DFT results

binary-encounter-Bethe (BEB) theory on Hartree-Fock orbitals with an ωB97M-V threshold gives gaseous Ir(C5Me5)(C2H4) (name: (ethylene)(pentamethylcyclopentadienyl)iridium) (remark: not checked against measurements; Hartree-Fock's electronic state may differ from DFT's) a total electron-impact ionization cross section at 8 eV of 0.469 Å², a total electron-impact ionization cross section at 10 eV of 1.38 Å², a total electron-impact ionization cross section at 12 eV of 3.09 Å², a total electron-impact ionization cross section at 15 eV of 6.18 Å², a total electron-impact ionization cross section at 20 eV of 13.6 Å² and a total electron-impact ionization cross section at 30 eV of 24.6 Å². r²SCAN+rVV10 gives Hf0.5Zr0.5O2:Ba (Pca2₁, 3.12% cation-site substitution, 1.56% of O sites vacant for charge balance) (stress-free, single Zr16Hf15BaO63 special quasirandom structure, lowest-barrier path found without constraints for polarization reversal in 32 formula units) (remark: not checked against measurements) a switching barrier of 51.9 meV per formula unit. B2GP-PLYP-D3(BJ)//ωB97X-D3(BJ) gives gaseous SiOCl2 (name: dichlorooxosilicon) (remark: not checked against measurements) a vertical electron affinity of 0.34 eV, an adiabatic electron affinity of 1.79 eV and an anion vertical detachment energy of 3.04 eV. r²SCAN predicts that a complex of N in an interstitial position and N in an interstitial position in monoclinic hafnium(IV) oxide (#14) (O site (3 × Hf, 2.04–2.14 Å), q = +2) (remark: such values missed their lab check) has an initial-state O 1s binding-energy shift from the perfect crystal (one atom 1.7 Å from the defect's centre, the lower in value of 2 sorts there) of 3.41 eV, an initial-state O 1s binding-energy shift from the perfect crystal (one atom 1.7 Å from the defect's centre, the higher in value of 2 sorts there) of 3.87 eV, an initial-state O 1s binding-energy shift from the perfect crystal (one atom 2.4 Å from the defect's centre) of 0.05 eV, an initial-state O 1s binding-energy shift from the perfect crystal (mean over 2 atoms 2.7 Å from the defect's centre) of 0.30 eV, an initial-state O 1s binding-energy shift from the perfect crystal (one atom 2.8 Å from the defect's centre) of 0.53 eV and an initial-state O 1s binding-energy shift from the perfect crystal (one atom 2.9 Å from the defect's centre, the 3rd highest in value of 3 sorts there) of 0.40 eV. r²SCAN+rVV10 on rescaled rev-vdW-DF2 geometries predicts that F substituting for one Mo atom at a depth of 4.6 Å in Si-terminated hexagonal MoSi2(10-11) (optimized geometry has F off its nominal site) (remark: the same calculation in rev-vdW-DF2 missed its lab check on pure metals) has a substitution energy (F taken from gaseous HF minus ½ H2, Mo returned to solid Mo) of 3.83 eV. ωB97M-V//PBE0-D3(BJ) predicts that the gas-phase reaction WBr5 + NH3 → WBr4(NH2) + HBr (remark: not checked against measurements; spin-orbit coupling is treated only roughly; the barrier from the reactants' complex may be much higher) has an activation enthalpy at 298 K (one step, from separated reactants) of 27.6 kJ/mol, a Gibbs energy of activation at 298 K and 1 bar (one step, from separated reactants) of 71 kJ/mol, a Gibbs energy of activation at 500 K and 1 bar (one step, from separated reactants) of 102 kJ/mol and a Gibbs energy of activation at 700 K and 1 bar (one step, from separated reactants) of 133 kJ/mol. transition-state theory on optB88-vdW//r²SCAN+rVV10 (no better than guessing on published processes) predicts that the initial uptake of tetrakis(dimethylamido)hafnium after the inhibitor hexamethyldisilazane (100 Pa; a full layer wherever it stays) on bare ruthenium(0001) versus amorphous HfO2, OH coverage 6.7 nm⁻² (under 10 Pa of precursor) (remark: r2SCAN+rVV10 missed its lab check on sticking probabilities; first steps on ideal surfaces, not a film's selectivity; one patch of a glass that a learned potential made; the limits are for a further step that takes 1 s or no time; this approach missed its lab check on selectivity) has a lower limit of log10 of the uptake rate on Ru(0001) over that on HfO2 (150 °C) of -4.5, a lower limit of log10 of the uptake rate on Ru(0001) over that on HfO2 (250 °C) of -3.5, a upper limit of log10 of the uptake rate on Ru(0001) over that on HfO2 (150 °C) of 7.9 and a upper limit of log10 of the uptake rate on Ru(0001) over that on HfO2 (250 °C) of 6.1. PBEsol predicts that the band of the antisymmetric deformation of SiH3 bonded to Sn (2 modes per cell) at the reacting site after the step SiH4(g) → SiH3* + H* (at the two atoms of one dimer (bare Si and bare Sn)) on clean (2 × 1) Si(001) surface (lateral cell size 2.4 nm²) (remark: not checked against measurements; the product may have lower forms; rough, from few k-points) has an infrared intensity (per cell, summed over both in-plane directions) of 110 km/mol.